DFT results

At the SevenNet-l3i5 (machine-learned potential) level, AcAgTeO6 (P312) shows a bulk modulus B0 of 105 GPa. According to HSE06, tetragonal Ag5Ni2RuTi2 (P4/mmm) has a DOS within ~0.2 eV of EF of 0.447 states/eV per atom, a DOS spin polarization near EF of 0.04 % and a maximum site-projected spin moment of 2.090 Bohr magnetons. According to SevenNet-0 (machine-learned potential), cubic AsCaRh (P2_13) (remark: without LO-TO splitting) has a maximum zone-center phonon frequency (no LO-TO splitting) of 256 cm^-1. At the GW (G0W0@PBEsol) level, monoclinic Ge3O12SiZn4 (Cm) shows a calculated minimum direct band gap of 5.187 eV. According to PBEsol, Co3Ni (R-3m) (+1.5% biaxial strain in the (0001) plane) has an a-axis lattice constant of 2.484 Å, a unit-cell parameter c of 23.85 Å, a mass per unit volume of 9.207 g/cc, a mean nearest-neighbour distance of 2.446 Å, a distance from cobalt to the closest atom in its first coordination shell of 2.441 Å and a longest Co bond length in the first coordination shell of 2.484 Å. According to PBEsol, trigonal LiNaS4Sc2 (P3m1) (at 16 GPa) has an atomic volume of 15.5 Å³/atom. At the HSE06 level, tetragonal SSb2Sr4 (I4/mmm) shows a calculated minimum direct band gap of 1.511 eV and a hole conductivity effective mass (directional harmonic mean) of 0.342 m0. At the rev-vdW-DF2 level, orthorhombic Sb2Se3 shows a calculated band gap Eg of 0.78 eV. In the lab, it shows a band gap of 1.2 eV (orthorhombic, 0 K, approximate). According to rVV10, orthorhombic Br3CF (Pnma) has an atomic volume of 25.1 Å³/atom. According to HSE06, In3Al2Sb3As2 (Cm) has a calculated minimum direct band gap of 0.807 eV. According to SevenNet-l3i5 (machine-learned potential), Fe4Ni2GaPb (P-4m2) has a bulk modulus B0 of 127 GPa. At the rev-vdW-DF2 level, fluorite-type O2Si shows a total energy with respect to the P3121 structure of 1136 meV/atom. According to LDA, trigonal NbS6VZr (P3m1) has a magnetization M of 0.11 μ_B/atom. According to PET-OMat-S (machine-learned potential), Ti2CrRh (P4/mmm) has a formation energy from the elements of -0.46 eV per atom. According to PBEsol, a 2D form of Br2Cd has a calculated band gap Eg of 3.32 eV. According to HSE06, Hf6GeSi (Pm-3) has an atomic volume of 19.9 Å³/atom.